Computed values

Pt7Pd2 (P-31m), (0001) surface, 13.5 Å film by r2SCAN → mean distance to the nearest neighbour 2.760 Å, distance between the film's outermost nuclei 11.35 Å, shortest distance between two atoms 2.758 Å
Sr4Sb2O (I4mm), (100) surface, 7.4 Å film by r2SCAN → mean distance to the nearest neighbour 2.794 Å, distance between the film's outermost nuclei 5.515 Å, shortest distance between two atoms 2.489 Å
(1 0 0) strontium peroxide surface (Immm, orthorhombic), thickness t = 18.9 Å by HSE06 → mean distance to the nearest neighbour 1.823 Å, distance between the film's outermost nuclei 16.71 Å, shortest distance between two atoms 1.467 Å
V2W, (10-10) surface slab, parent-cubic {211} orientation, thickness of about 11 Å, with replacement of the outermost vanadium by chromium by PBEsol → mean distance to the nearest neighbour 2.410 Å, height between the outermost atoms 9.184 Å, distance from a replaced site to the nearest atom of the rest of the film 2.219 Å